compound  system  method  result
aqueous [NbO(OH)3(H2O)2] complex  singlet state, distorted octahedral geometry  ωB97M-V/SMD//B3LYP-D4 with no outer waters  intrinsic atomic orbital charge on Nb 1.81 e; mean intrinsic atomic orbital charge per hydroxide ligand -0.46 e; intrinsic atomic orbital charge on the oxo ligand -0.71 e; mean intrinsic atomic orbital charge per water ligand 0.14 e; intrinsic atomic orbital charge on the most positive H 0.436 e
[NbF5(OH)]- in aqueous media  octahedral coordination, spin singlet  ωB97M-V/SMD//B3LYP-D4 with no outer waters  intrinsic atomic orbital charge on Nb 2.10 e; mean intrinsic atomic orbital charge per F ligand -0.56 e; intrinsic atomic orbital charge on the hydroxide ligand -0.29 e; intrinsic atomic orbital charge on the most positive H 0.438 e
[NbCl6]- in aqueous media  octahedral coordination, spin singlet  ωB97M-V/SMD//B3LYP-D4 with no outer waters  intrinsic atomic orbital charge on Nb 1.23 e; mean intrinsic atomic orbital charge per Cl ligand -0.37 e
aqueous [Nb(O2)2(OH)(H2O)3] complex  distorted dodecahedral, singlet, ligand bound by 4 O; ligand, in any protonation state: peroxide  ωB97M-V/SMD//B3LYP-D4 with no outer waters  intrinsic atomic orbital charge on Nb 1.79 e; mean intrinsic atomic orbital charge per O2 ligand -0.96 e; mean intrinsic atomic orbital charge per water ligand 0.19 e; intrinsic atomic orbital charge on the hydroxide ligand -0.45 e; intrinsic atomic orbital charge on the most positive H 0.444 e